{"compound": "rhombohedral Ni₂Se₃", "space_group": "R3̄c", "system": "(101̄1)-oriented surface, 10.0 Å thick film", "method": "PET-OMat-S (machine-learned potential)", "surface energy γ [J/m²]": 0.5}
{"compound": "rhombohedral Pt₂CuZn", "space_group": "R3̄m", "system": "(112̄0)-oriented surface, 8.3 Å thick film", "method": "r²SCAN+SOC", "remark": "doubtful: it includes the strain energy of another functional's geometry", "surface energy γ [J/m²]": 1.8}
{"compound": "orthorhombic LiBi₃O₄At₂", "space_group": "Amm2", "system": "(1 1 0)-oriented surface, 4.0 Å thick film", "method": "r²SCAN+D3(BJ)", "surface energy γ [J/m²]": 0.5}
{"compound": "TlSbO4", "space_group": "Cmmm", "system": "(100) surface, 3.4 Å film", "method": "TM", "remark": "doubtful: it includes the strain energy of another functional's geometry", "surface energy γ [J/m²]": 2.1}
{"compound": "tetragonal FePt₂Ga", "space_group": "I4/mmm", "system": "(1 0 0)-oriented surface, 5.8 Å thick film", "method": "SCAN+rVV10", "remark": "doubtful: it includes the strain energy of another functional's geometry", "surface energy γ [J/m²]": 2.2}
{"compound": "rhombohedral MgVN₂", "space_group": "R3̄m", "system": "(112̄0)-oriented surface, 5.8 Å thick film", "method": "SevenNet-0 (machine-learned potential)", "surface energy γ [J/m²]": 1.2}
{"compound": "L12 TiRh₃", "system": "(1 1 1)-oriented surface, 11.0 Å thick film", "method": "r²SCAN+SOC", "surface energy γ [J/m²]": 2.3}
{"compound": "orthorhombic Y₄CN", "space_group": "Imma", "system": "(1 1 0)-oriented surface, 5.0 Å thick film", "method": "r²SCAN+rVV10+SOC", "remark": "doubtful: it includes the strain energy of another functional's geometry", "surface energy γ [J/m²]": 1.1}
{"compound": "orthorhombic CsHO", "space_group": "Pnma", "system": "(1 0 0)-oriented surface, 6.6 Å thick film", "method": "DFT-PBEsol", "surface energy γ [J/m²]": 0.2}
{"compound": "trigonal NaIrS₂", "space_group": "P3̄m1", "system": "(101̄0)-oriented surface, 15.7 Å thick film", "method": "DFT-r2SCAN", "surface energy γ [J/m²]": 0.9}
{"compound": "tetragonal Ba₂AgO₄", "space_group": "I4/mmm", "system": "(0 0 1)-oriented surface, 12.9 Å thick film", "method": "optB86b-vdW", "remark": "doubtful: it includes the strain energy of another functional's geometry", "surface energy γ [J/m²]": 0.6}
{"compound": "tetragonal ordered Ba₂.₅Ca₀.₅Mg₂", "space_group": "P4/mmm", "system": "(1 0 1)-oriented surface, 12.6 Å thick film", "method": "DFT-HSE06", "remark": "doubtful: it includes the strain energy of another functional's geometry", "surface energy γ [J/m²]": 0.5}
{"compound": "cubic TaGe", "space_group": "P2₁3", "system": "(0 0 1)-oriented surface, 10.2 Å thick film", "method": "DFT-PBEsol", "surface energy γ [J/m²]": 2.1}
{"compound": "tetragonal MoRu₃Si₂", "space_group": "P4/mmm", "system": "(1 0 1)-oriented surface, 11.0 Å thick film", "method": "r²SCAN+rVV10", "remark": "doubtful: it includes the strain energy of another functional's geometry", "surface energy γ [J/m²]": 3.1}
{"compound": "tetragonal CuHg₂BS₄", "space_group": "I4̄", "system": "(1 0 0)-oriented surface, 5.4 Å thick film", "method": "r²SCAN+rVV10", "surface energy γ [J/m²]": 0.7}
{"compound": "rhombohedral Ba₂Pt₆GaAs", "space_group": "R3̄m", "system": "(112̄0)-oriented surface, 6.7 Å thick film", "method": "r²SCAN+SOC", "remark": "doubtful: it includes the strain energy of another functional's geometry", "surface energy γ [J/m²]": 0.9}
{"compound": "monoclinic V₃S₄", "space_group": "C2/m", "system": "(1 1 0)-oriented surface, 9.2 Å thick film", "method": "DFT-PBEsol", "remark": "not the ground state", "surface energy γ [J/m²]": 1.1}
{"compound": "hexagonal Sc₂FeCo₃", "space_group": "P6₃/mmc", "system": "(101̄0)-oriented surface, 8.4 Å thick film", "method": "DFT-PBEsol", "surface energy γ [J/m²]": 2.2}
{"compound": "monoclinic In₂Ga₂BAs₅", "space_group": "Cm", "system": "(0 1 0)-oriented surface, 5.9 Å thick film", "method": "MACE-MPA-0 (machine-learned potential)", "surface energy γ [J/m²]": 0.4}
{"compound": "Fe2Pt2PdNi", "space_group": "Cm", "system": "(010) surface, 5.7 Å film", "method": "EAM (force field)", "surface energy γ [J/m²]": 2.3}
{"compound": "tetragonal ScTaGa", "space_group": "P4/nmm", "system": "(1 0 0)-oriented surface, 9.7 Å thick film", "method": "DFT-r2SCAN", "surface energy γ [J/m²]": 2.1}
{"compound": "hexagonal HfPdNiAl", "space_group": "P6₃mc", "system": "(112̄0)-oriented surface, 10.4 Å thick film", "method": "DFT-r2SCAN", "surface energy γ [J/m²]": 2.1}
{"compound": "trigonal Pb₂SnSTe₂", "space_group": "P3̄m1", "system": "(112̄0)-oriented surface, 4.4 Å thick film", "method": "DFT-PBEsol", "surface energy γ [J/m²]": 0.3}
{"compound": "tetragonal MoRu₂Ni₂", "space_group": "I4mm", "system": "(1 1 0)-oriented surface, 7.4 Å thick film", "method": "DFT-HSE06", "remark": "doubtful: it includes the strain energy of another functional's geometry", "surface energy γ [J/m²]": 2.6}